DFT results

With DFT (r2SCAN), we obtain for Ca(i) migration in AlAs (q = +2) a 3D migration barrier of 1.50 eV.

With RPA+ on r2SCAN's orbitals, we obtain for I vacancy diffusion in KI (rock-salt, q = +1) an activation energy for one nearest-neighbor hop (5.02 Å) of 0.70 eV.

With CCSD(T) embedded in RPA+, we obtain for Ru migration by the interstitial mechanism in InP (zinc-blende, charge +1, unpaired electrons: 3) (remark: The search reached its limit of time before it had tried every likely hop, so a lower path is likelier than usual; The program warned of embedding_open_shell_cut) a 3D migration barrier of 0.63 eV.

Calculations on Ca vacancy diffusion in perovskite CaSnO3 (ion charge: 2, path: the easiest) with r2SCAN on a learned potential's paths yield an activation barrier for hopping of 2.99 eV.

Calculations on La(i) migration in Si3N4 (β-phase, q = +3) with RPA+ on r2SCAN's orbitals (remark: this method missed its lab check) yield a barrier height for migration in the [0 0 1] direction of 0.37 eV.

Calculations on Ru migration by the interstitial mechanism in Al2O3 (R-3c) (corundum, charge +1, unpaired electrons: 1) with hybrid DFT (HSE06) yield a 2D migration barrier in the (0 0 1) plane of 2.85 eV.

With RPA+ on HSE06's orbitals, we obtain for vacancy-mediated P diffusion on the Si sublattice in SiC (3C, q = +1) (remark: In r2SCAN the search met a form with two or more host atoms on other elements' sites, 3.4 eV under the path's top; The program warned of excitonic_instability at the lowest form or on the highest hop, so an electronic state may not be the lowest; At the highest saddle the closed shell isn't the lowest electronic state; If the spin changes on the way, to 2 unpaired electrons, the barrier in r2SCAN could be as low as 5.68 eV; If the spin changes on the way, to 2 unpaired electrons, the barrier in HSE06 could be as low as 6.40 eV; HSE06's gap at that k-point is only 0.21 eV in one structure, and the RPA is unsure at small gaps; HSE06's own value at that k-point differs by 0.35 eV from that with the cell's usual sampling, so the defect's levels disperse or its state differs; The program warned of excitonic_instability and gap_may_close; this method missed its lab check) a 3D migration barrier of 6.57 eV.

With hybrid DFT (HSE06), we obtain for Zr migration by the interstitial mechanism in YF3 (Pnma) (orthorhombic, charge +2, unpaired electrons: 2) (remark: If the spin changes on the way, to 0 unpaired electrons, the barrier in r2SCAN could be as low as 1.15 eV, or lower if opposite spins part; If the spin changes on the way, to 0 unpaired electrons, the barrier in HSE06 could be as low as 1.09 eV, or lower if opposite spins part) a ΔEm ([0 1 0] direction) of 1.30 eV.